DFT results

With r2SCAN+rVV10, we obtain for CsTa3Te3 (P2_1/m) a shear modulus of 16 GPa and a Young's modulus of 40 GPa. With r²SCAN, we obtain for SrZr<sub>3</sub>N<sub>4</sub> (R-3m, No. 166) a shear modulus of 141 GPa and a Young's modulus of 344 GPa.